Within HSE06 on r2SCAN geometries, a Zn atom (neighbours O at 2.00, 2.02, 2.03 and 2.44 Å; H at 1.59 Å; nearest metal Zn at 2.85 Å; 1.59 Å from the defect) at interstitial H (charge -1; as H on metal; nearest metals Zn at 1.6 Å, In at 2.1 Å, Zn at 2.8 Å, In at 3.0 Å and Ga at 3.3 Å) in amorphous InGaZnO₄ (remark: such values missed their lab check; a learned potential made the glass; usually not the lowest form at this charge) is found to have a C_Q (e²qQ/h) of ⁶⁷Zn of -23.1 MHz and an electric field gradient asymmetry parameter of 0.49.